At the Boltzmann equation in r²SCAN+rVV10 level, MgZn4Te5 (space group I-4) (temperature: 300) shows a mean phonon thermal conductivity κ_ph at room temperature calculated using r2SCAN with van der Waals corrections of 14.6 W/m-K, a lowest directional κ_L at room temperature (r2SCAN, phonon BTE) of 14.10 W/m-K, a κ_ph anisotropy ratio (max/min, 300 K, r2SCAN-BTE) of 1.06, a mean phonon Γ/ω at room temperature (r2SCAN BTE) of 1.06 % and a fraction of the phonon thermal conductivity carried by interband tunneling at room temperature (r2SCAN BTE) of 0.80 %.

According to r²SCAN with the gap of HSE06, with independent particles, Lu5Re2O12 (space group C2/m) (gap: HSE06, wavelength: 210, period: 109, width: 33, height: 163) has a 210 nm refractive index (RI) of the film of 2.10 and an imaginary part of the film's refractive index at 210 nm of 0.53.

According to G0W0 with spin-orbit coupling, InAlO2 (space group Ima2) has a calculated band gap of 2.05 eV.

At the HSE06 level, H3O2 (space group C2/c) shows a calculated band gap of 6.24 eV.

According to r²SCAN+U, the (0001) surface of NiGeO3 (space group R-3) has a valence band maximum below the vacuum level of 5.76 eV.

At the strained cells' levels (r²SCAN, without spin-orbit coupling) level, CuTaS3 (space group Pnma) shows a valence-band deformation potential of 2.0 eV.

At the r²SCAN+rVV10 level, Ba6Bi3O2 (space group I4/mmm) shows an E_form of -1.77 eV/atom.

According to r²SCAN, DyP (space group Fm-3m) has an electrical resistivity due to phonon scattering at room temperature in the direction of highest conductivity (r²SCAN plus any spin-orbit coupling correction) of 30.01 micro-ohm cm.

According to r²SCAN, Zr8C3O2 (space group C2/m) has an E_form of -1.36 eV/atom.

At the r²SCAN level, Cu6SnGe (space group Pmm2) shows an E_form of 0.04 eV/atom.

According to r²SCAN+rVV10, the (01-18) surface of SrSn3Se4 (space group R-3m) has a valence band maximum below the vacuum level of 4.33 eV.

According to r²SCAN, Ag5Zn4In (space group P4/mmm) has an elastic shear modulus of 23 GPa and a Young modulus of 63 GPa.

At the r²SCAN level, Ca2MgBi2 (space group Cmc21) shows an elastic shear modulus of 20 GPa and a Young modulus of 50 GPa.

According to r²SCAN's bands fitted to HSE06's (with spin-orbit coupling), Mg2SnGeAs4 (space group I-4) has a SOC-included HSE06 gap of the input bands of 1.35 eV.

At the HSE06, of the electrons alone, at long wavelengths level, AgZn3GaS5 (space group P1) shows a n_max − n_min of 0.025 and a refractive index of 2.308.

At the r²SCAN level, Ag2GeTe2Se (space group Cmc21) shows a ρ_calc of 5.86 g cm⁻³, a ΔE vs. competing phases of 31 meV/atom and an E_coh of 2.90 eV/atom.

At the r²SCAN level, Dy2Rh3In (space group P-3m1) shows a ρ_calc of 11.25 g cm⁻³, a ΔE vs. competing phases of 19 meV/atom and a density of states at the Fermi energy of 0.32 per eV per atom.

At the r²SCAN level, the (100) surface of NaPaO3 (space group Pm-3m) shows a valence band maximum below the vacuum level of 4.09 eV.

According to r²SCAN+rVV10, the (001) surface of Ba2CuS2Br2 (space group I4/mmm) has a vacuum work function of 4.72 eV.

At the r²SCAN+rVV10 level, Cs2Mg2Te3 (space group C2/m) shows a net spin moment of 0.00 μB/atom.

At the r²SCAN level, a ScPdSi(101) slab (space group Pnma) shows a surface formation energy of 1.45 J/m².

At the HSE06 level, PbSiTeO6 (space group P312) shows a calculated band gap of 4.03 eV.

According to r²SCAN, a Tb3Ni4Si4(101) slab (space group Immm) (no spin) has a vacuum work function of 2.89 eV.

According to perturbation theory (r²SCAN), TlGaSe3 (space group P21/c) has an ε_∞ (AMSET input) of 6.9.

At the r²SCAN level, rock salt hafnium monoboride (space group Fm-3m) shows an E_form of -0.48 eV/atom. Experiment gives HfB (phase not stated) a formation enthalpy of -47 kcal/mol, or -1.02 eV/atom (298 K).

According to AMSET without the carriers' screening of phonons (r²SCAN's bands fitted to HSE06's, with spin-orbit coupling), CuGa2AsTe2 (space group I-4m2) (temperature: 300, bands: hse06, carriers: holes, doping: 19) has a p-type Seebeck coefficient S (10¹⁹ cm⁻³, 300 K, AMSET) of 203 uV/K, an AMSET-calculated p-type power factor maximized over carrier concentration at room temperature of 15.8 μW/(cm K²), a doping-optimised p-type AMSET power factor along the most favourable axis at room temperature of 15.9 μW/(cm K²), a p-type power factor anisotropy at room temperature (AMSET, best-axis peak over worst-axis value at the same doping) of 1.0 and a figure of merit zT at room temperature and optimal hole doping, using an assumed value of κ_l of 0.28.

At the PBEsol, with HSE06's band energies level, BaZnOTe (space group P63mc) shows a momentum relaxation time τ_m for holes of 11 fs, a c-axis hole mobility (tetragonal, trigonal or hexagonal crystal) of 4 cm²/(V s), a μ_h (best axis, full matrix elements) of 69 cm²/(V s), a magnitude of the Seebeck coefficient at a hole concentration of 10¹⁸ cm⁻³ in that model of 410 uV/K, a valence-band DOS mass m*_DOS based on HSE06 band energies of 0.64 m_0 and a basal-plane electron mobility (tetragonal, trigonal or hexagonal crystal) of 220 cm²/(V s).

At the r²SCAN level, Ca2Pd3Au (space group R-3m) shows an rms Fermi velocity of 5.94 10⁵ m/s, a ħω_p,a of 3.90 eV, a plasma frequency for light polarized along b of 3.90 eV and a plasma frequency ω_p along c of 4.89 eV.

According to r²SCAN, brownmillerite-type Sr2MnGaO5 has a ρ_calc of 5.27 g cm⁻³, a ΔE vs. competing phases of 1 meV/atom and an E_coh of 5.27 eV/atom.

At the HSE06 level, Sr3Al2N4 (space group Pnna) shows a calculated minimum direct energy gap of 3.08 eV.

According to r²SCAN, Re3Os13 (space group Amm2) has an elastic shear modulus of 248 GPa and a Young modulus of 620 GPa.

At the r²SCAN level, Sc3Ti5N8 (space group R-3m) shows a smallest principal plasma frequency of 5.10 eV, a largest plasma energy ħω_p along any direction of 5.25 eV, a ħω_p,a of 5.25 eV, a plasma frequency for light polarized along b of 5.25 eV, a plasma frequency ω_p along c of 5.10 eV and an rms Fermi velocity of 5.40 10⁵ m/s.